[LAK] tetragonal ScTiN2 (P4mm, No. 99) (remark: doubtful: it includes the strain energy of another functional's geometry): energy relative to the P4/mmm ordering with 22% unlike pairs = 3.272 meV/atom